First-principles data

am-HfO₂ with 6.7 F per nm² of surface, etch step *HfF5 + *O + HF(g) + H2O(g) → *HfF5-F + *O-H + H2O(g) (HF splitting its H-F bond over HfF5 and O, with H2O as the proton's relay), at a site where one Hf atom starts bonded to F at 1.89, F at 2.06, F at 2.09, F at 2.15, F at 2.16, O at 1.96 Å, 1.19 nm² cell | ωB97M-V//r²SCAN+rVV10 (remark: not checked against measurements; a better way to the gas may need less; one patch of a glass that a learned potential made; one site of one small amorphous model; the surface is metastable, as it has a lower form) | E_des of the gaseous product 0.90 eV
β-Si₃N₄(0001) with a mixed termination of 6.0 NH₂ nm⁻² and 6.0 NH nm⁻², etch step (*N)2SiF2 + HF(g) + iPrOH(g) → (*N)SiF3 + *NH + CH3(CH(CH3)(OH))(g) (HF breaking the Si-N back bond, with iPrOH as the proton's relay; once the site has reacted with 1 HF; the site also has a dative bond to *NH2), simulation box with 1.50 nm² in-plane area | r²SCAN+rVV10 (remark: not checked against measurements; a better way to the gas may need less) | desorption energy of the gas-phase product 0.59 eV
Cl-covered Si(001)-2×1, reaction PH3(g) + Cl* → PH2* + HCl(g) (exchange with a surface group; the two bonds swap partners) at a surface Ge atom next to Ge, slab model with a 2.36 nm² lateral cell | ωB97M-V//r²SCAN+rVV10 (remark: not checked against measurements; includes a rearrangement after desorption) | product desorption energy -0.25 eV
α-cristobalite SiO2(101) with 4.9 single silanols per nm², etch step (*O)3HfF + HF(g) + H2O(g) → (*O)2HfF2···*OH + H2O(g) (HF adding across the Hf-O back bond, with H2O as the proton's relay; Hf in place of the reacting Si atom), 1.63 nm² cell | rev-vdW-DF2//r²SCAN+rVV10 (remark: not checked against measurements; a better way to the gas may need less) | desorption energy of the gas-phase product 0.82 eV
Re(0001) bearing 3.8 terrace F per nm², etch step *ReF2 + *F → ReF3(g) (the Re is an adatom, and takes F from the terrace), periodic surface cell, 1.05 nm² in area | RPBE//r²SCAN+rVV10 (remark: not checked against measurements; a structure isn't fully relaxed; the open-shell product is less sure) | E_des of the gaseous product 3.60 eV
Ru(0001) bearing 6.0 terrace Cl per nm², etch step *RuO + *Cl → RuOCl(g) (the Ru is an adatom, and takes Cl from the terrace), periodic surface cell, 1.01 nm² in area | RPBE//r²SCAN+rVV10 (remark: not checked against measurements; a structure isn't fully relaxed; other bonds change too; the open-shell product is less sure; the product is barely a minimum) | E_des of the gaseous product 2.89 eV
otherwise clean Si(001)-2×1 in which the first atom's dimer partner is one As atom, reaction H* + H* → H2(g) (recombinative desorption) at neighbouring atoms of two dimers in one row (Si-H and Si-H), slab model with a 2.36 nm² lateral cell | HSE06-D3(BJ)//r²SCAN+rVV10 (remark: not checked against measurements; a bare dimer is flat rather than buckled in some state; includes a rearrangement after desorption) | product desorption energy -0.05 eV
W(110) with 0.9 Cl per nm² on its terrace, etch step *WCl4 + *Cl → WCl5(g) (the W is an adatom, and takes Cl from the terrace), 1.13 nm² cell | rev-vdW-DF2//r²SCAN+rVV10 (remark: not checked against measurements; its electronic state is in doubt; the open-shell product is less sure) | desorption energy of the gas-phase product from its most stable adsorbed configuration found 5.65 eV
clean (110) surface of InP, etch step *In + *PH2 + HCl(g) → *In-Cl + PH3(g) (HCl turning PH2 into PH3; once the site has reacted with 2 HCl), periodic surface cell, 1.47 nm² in area | RPBE//r²SCAN+rVV10 (remark: not checked against measurements; a better way to the gas may need less; the reference surface relaxed to a lower form) | E_des of the gaseous product -0.43 eV
Mo(110) bearing 0.9 terrace F per nm², etch step *MoF3 + *F → MoF4(g) (the Mo is an adatom, and takes F from the terrace), periodic surface cell, 1.12 nm² in area | r²SCAN+rVV10 (remark: not checked against measurements; the open-shell product is less sure; the path was followed in a higher electronic state) | E_des of the gaseous product 4.18 eV
Cl/Ge(110), reaction GeH4(g) + Cl* → H* + GeH3Cl(g) (exchange with a surface group; the two bonds swap partners) at a surface Ge atom, slab model with a 1.36 nm² lateral cell | HSE06-D3(BJ)//r²SCAN+rVV10 (remark: not checked against measurements; includes a rearrangement after desorption; includes the strain of a crowded layer) | product desorption energy -1.15 eV
H-terminated Si(100)-(2×1), one H per dimer atom, etch step (*Si)SiCl3 + HCl(g) → *SiH + SiCl4(g) (HCl breaking the last Si-Si back bond; once the site has reacted with 2 HCl), periodic surface cell, 1.18 nm² in area | ωB97M-V//r²SCAN+rVV10 (remark: not checked against measurements; includes a rearrangement after desorption; other bonds change too) | E_des of the gaseous product -1.32 eV